Calculated properties

| Formula | Space group | System | Functional | Remark | Result |
|---|---|---|---|---|---|
| BiMnO$_4$ | I4$_1$/amd | (110) surface, t$_{film}$ = 7.7 Å | HLE16 | - | maximum spin magnetic moment on a single atom 3.175 μB |
| β-H$_3$RbSi | - | - | DFT (r2SCAN) | - | lattice parameter a 4.943 Å; lattice parameter b 5.514 Å; lattice parameter c 7.107 Å; theoretical density 2.115 g/cm³; average nearest-neighbor distance ⟨d$_{NN}$⟩ 1.819 Å; angle between the a and c axes of the conventional cell 109.1 degrees |
| Ge$_2$LaMnRh | I-4m2 | substitutional Pt on the Rh site, 1 of 6 replaced | optPBE-vdW | - | average DOS within approximately ±0.4 eV of the Fermi level 0.758 states/eV per atom; spin polarization P close to the Fermi level 3.21 %; total spin magnetic moment of the cell 0.321 μB; maximum spin magnetic moment on a single atom 2.781 μB |
| GeNi$_2$ | P6$_3$/mmc | substitutional Ta on the Ge site, 1 of 12 replaced | hybrid DFT (HSE06) | - | average DOS within approximately ±0.4 eV of the Fermi level 0.368 states/eV per atom |
| Zr6BI12 | R-3 | neutral Zr vacancy, 38-atom cell, from the pure elements | DFT (LDA) | doubtful: it includes the strain energy of another functional's geometry | formation energy 3.29 eV |
| Co4Zn | I4/m | (110) surface, 11.8 Å film | HISS | doubtful: it includes the strain energy of another functional's geometry | surface formation energy 1.39 J/m^2 |
| HgZn3Te4 | P1 | Se substituting for Te (site 4 of 4), 1 in 16 | r²SCAN+D4 | - | substitution energy -0.28 eV |
| Fe$_3$NiTa$_2$ | R-3m | substitutional Sn on the Ta site, 1 of 8 replaced | DFT (PBEsol) | - | average DOS within approximately ±0.4 eV of the Fermi level 1.024 states/eV per atom; spin polarization P close to the Fermi level -1.01 %; total spin magnetic moment of the cell 13.74 μB; maximum spin magnetic moment on a single atom 1.445 μB |
| Hg$_3$S$_4$Sn | P-43m | - | HISS+SOC | - | mean atomic volume 27.0 A^3/atom |
| In2PSb | C2 | - | HSEsol | - | calculated E$_g$ (direct) 0.474 eV |
| Al$_2$Co$_2$Mo$_3$Pt | Pm | neutral antisite Mo on the Pt sublattice, 32 atoms per supercell | DFT (r2SCAN) | doubtful: the cells may be in different spin or electronic states, so their differences needn't come from the stated change | average DOS within approximately ±0.4 eV of the Fermi level 0.695 states/eV per atom; total spin magnetic moment of the cell 14.52 μB |
| Sr2MgTeO6 | C2/m | Bi substituting for Sr, 1 in 6 | PET-OMAD-S (machine-learned potential) | - | substitution energy 4.89 eV |
| BaIrGe | P4/nmm | (100) surface, 10.5 Å film | DFT (LDA) | doubtful: it includes the strain energy of another functional's geometry | surface formation energy 1.00 J/m^2 |
| Al$_2$Ga$_4$N$_3$P$_3$ | R3 | substitutional As on the N site, 1 of 6 replaced | DFT (LDA) | - | calculated energy gap between occupied and unoccupied states 0.000 eV |
| MgPb$_4$S$_5$ | Immm | neutral S vacancy (site 3 of 3), 30 atoms per supercell | N12-SX | - | calculated maximum gap around the Fermi energy 1.019 eV; calculated energy gap between occupied and unoccupied states 1.019 eV |
| CaNiO$_3$ | R-3c | substitutional Y on the Ca site, 1 of 8 replaced | vdW-DF3-opt1 | - | calculated energy gap between occupied and unoccupied states 0.000 eV |
| C$_3$GaNb$_4$ | P6$_3$/mmc | - | GAM | - | average DOS within approximately ±0.4 eV of the Fermi level 0.311 states/eV per atom |
| C$_3$OZr$_4$ | Cmmm | neutral O vacancy, 32 atoms per supercell | DFT (PBEsol) | - | average DOS within approximately ±0.4 eV of the Fermi level 0.259 states/eV per atom |
| AsO$_4$Ru | I4$_1$md | - | DFT (PBEsol) | - | average DOS within approximately ±0.4 eV of the Fermi level 0.394 states/eV per atom |
| FePtSc$_2$ | Fm-3m | substitutional Ni on the Fe site, 1 of 8 replaced | DFT (LDA) | - | average DOS within approximately ±0.4 eV of the Fermi level 0.579 states/eV per atom |
| Cu$_6$NiPt | C2/m | (010) surface, t$_{film}$ = 3.6 Å | SOGGA | doubtful: it includes the strain energy of another functional's geometry | surface formation energy 2.09 J/m^2 |
| Mn$_3$O$_6$W | R3 | substitutional Au on the Mn site (site 2 of 3), 1 of 12 replaced | optB86b-vdW | - | total spin magnetic moment of the cell 16 μB; maximum spin magnetic moment on a single atom 4.329 μB |
| RhSn$_2$ | Fm-3m | substitutional Sb on the Sn site, 1 of 16 replaced | SevenNet-0 (machine-learned potential) | - | substitution energy 0.00 eV |
| kesterite Cu2ZnSnSe4 | I-4 | B substituting for Sn, 1 in 4 | hybrid DFT (HSE06) | doubtful: it includes the strain energy of another functional's geometry | substitution energy 1.91 eV |
| Cu$_2$PbS$_4$Zn | Pmn2$_1$ | - | DFT (r2SCAN) | - | theoretical density 5.307 g/cm³; average nearest-neighbor distance ⟨d$_{NN}$⟩ 2.335 Å; lattice parameter a 7.740 Å; lattice parameter b 6.691 Å; lattice parameter c 6.380 Å; average nearest-neighbor distance around Pb (CN = 4) 2.601 Å |
| Hf2Nb16C15 | C2/m | middle pair | hybrid DFT (HSE06) | - | average DOS within approximately ±0.4 eV of the Fermi level 0.257 states/eV per atom |
| Ag2Zn2InGa | Pm | - | PET-MAD-S 1.6 (machine-learned potential) | - | shear modulus (VRH average) 12.32 GPa; Hill-averaged Young's modulus 34.83 GPa; AgZnGa–AgZnIn mixing energy (P3m1 endmembers as reference) 5.858 meV atom⁻¹; ν (Hill average) 0.413; longitudinal sound speed in the polycrystalline material 3.163 km/s; transverse acoustic velocity v$_T$ in polycrystalline form 1.214 km/s |
| MoTaW | Fmm2 | (100) surface, t$_{film}$ = 6.4 Å | rev-vdW-DF2 | doubtful: it includes the strain energy of another functional's geometry | surface formation energy 3.86 J/m^2 |
| Pd4Au2Ag | P1 | neutral Au vacancy (next to 3 Ag, 1 Au and 8 Pd), 28-atom cell, from the pure elements | hybrid DFT (HSE06) | doubtful: it includes the strain energy of another functional's geometry | formation energy 1.62 eV |
| IrRu$_5$Si$_4$Ta$_2$ | I4/mmm | - | DFT (PBEsol) | - | average DOS within approximately ±0.4 eV of the Fermi level 0.506 states/eV per atom; shear modulus (VRH average) 112.4 GPa; Hill-averaged Young's modulus 297.1 GPa; TaRu$_3$Si$_2$–TaIr$_3$Si$_2$ mixing energy (P4/mmm endmembers as reference) -4.904 meV atom⁻¹; ν (Hill average) 0.322; longitudinal sound speed in the polycrystalline material 5.952 km/s |
| Fr2Tl3I5 | C2/m | (010) surface, 5.1 Å film | hybrid DFT (HSE06) | - | average nearest-neighbor distance ⟨d$_{NN}$⟩ 3.379 Å; vertical distance between the film's topmost and bottommost nuclei 2.896 Å; smallest interatomic separation 3.279 Å |
| HfCuGeSi | P4/nmm | (101) surface, 10.3 Å film | DFT (LDA) | - | vacuum work function 5.05 eV |